| compound | space group | theory | result |
|---|---|---|---|
| Sc₂Mg₃O₆ | R3m | HSE06 hybrid DFT | density 3.226 g cm⁻³; average nearest-neighbor distance 1.981 Å; cell length a 3.346 Å; lattice constant c 41.23 Å; average first-shell bond length around the Sc site 2.093 Å |
| Sc₄Si₂N | I4/mmm | r2SCAN meta-GGA | density 3.269 g cm⁻³; average nearest-neighbor distance 2.368 Å; cell length a 4.228 Å; lattice constant c 14.21 Å; average distance from the Si site to its 9 nearest neighbors 2.935 Å |